[PET-OMat-S (machine-learned potential)] α-NiS: formation energy = -0.28 eV atom⁻¹; vs expt.: formation enthalpy = -92.8 kJ/mol (NiAs type, 298 K)
[MACE-MPA-0 (machine-learned potential)] Ta3V2N5 (Amm2, #38): formation energy = -0.98 eV atom⁻¹
[r2SCAN+rVV10] LiVO2 (R3m, #160) (remark: doubtful: it includes the strain energy of another functional's geometry): formation energy = -2.45 eV atom⁻¹
[PBEsol] Zr6Al2CO (C2/m, #12): formation energy = -1.02 eV atom⁻¹
[PET-OMAD-S (machine-learned potential)] cubic TiC: formation energy = -0.93 eV atom⁻¹; vs expt.: formation enthalpy = -184.6 kJ/mol
[LAK] TiNbCSi (R3m, #160) (remark: doubtful: it includes the strain energy of another functional's geometry): formation energy = -0.55 eV atom⁻¹
[PBEsol] Mn2CoPtNi12 (I4/mmm, #139): formation energy = -0.04 eV atom⁻¹
[PBE] CoAu4 (P-1, #2) (remark: doubtful: it includes the strain energy of another functional's geometry): formation energy = 0.16 eV atom⁻¹
[PBE] PbSiGe2 (P3m1, #156): formation energy = 0.26 eV atom⁻¹
[PW91] HfTa2Si6 (C222, #21) (remark: doubtful: it includes the strain energy of another functional's geometry): formation energy = -0.45 eV atom⁻¹
[MACE-MPA-0+D3(BJ) (machine-learned potential)] Ruddlesden–Popper La2Ag2Ti3O10: formation energy = -2.86 eV atom⁻¹
[PET-OMAD-S (machine-learned potential)] Ga3AlSb4 (Cc, #9): formation energy = -0.12 eV atom⁻¹